formula; space group; system; method; remark; result
BaSrAu4Sn4; No. 99; -; DFT (LDA); doubtful: the k-mesh, or the interpolation on it, may be too coarse; density of states within about 0.2 eV of the Fermi energy 0.455 states/eV per atom
CsMg3ZnPAs2; No. 25; -0.5% (010) biaxial strain; DFT-r2SCAN; -; "longest Zn–neighbour distance in the first coordination sphere 3.189 Å; (010) out-of-plane strain 0.181 %"
BeCu3S4; No. 215; -; DFT-HSE06; -; "density of states within about 0.2 eV of the Fermi energy 0.347 states/eV per atom; Voigt–Reuss–Hill shear modulus 33.08 GPa; modulus of elasticity (Hill average) 88.10 GPa; elastic stiffness coefficient c11 122.1 GPa; elastic stiffness coefficient c12 69.63 GPa; elastic stiffness coefficient c44 38.62 GPa"
Y2FeCoGe4; C2; -; DFT-PBEsol; -; density of states within about 0.4 eV of the Fermi energy 0.732 states/eV per atom